DFT results

Crystal  Symmetry  System  Method  Remark  Result
Zr2Ni2GaSb  Fdd2  vanadium on the zirconium site, sublattice concentration 1/8  r2SCAN  -  theoretical widest gap near the Fermi level 0.706 eV; theoretical gap between filled and empty levels 0.000 eV
LaMn3Ge2  P63/mmc  (10-10) slab, 3.5 Å slab  PBEsol  -  mean distance to the nearest neighbour 2.579 Å; distance between the film's outermost nuclei 2.577 Å; shortest distance between two atoms 2.430 Å
TaFePt2  P4/mmm  molybdenum on the iron site (Mo_{Fe}), sublattice concentration 1/8  OFR2  doubtful: it includes the strain energy of another functional's geometry  substitution energy -0.27 eV
Ta5NbAs3P3  P3m1  carbon on the phosphorus site (C_{P}) (site 1 of 3), sublattice concentration 1/9  PET-MAD-S 1.6 (machine-learned potential)  -  substitution energy 1.94 eV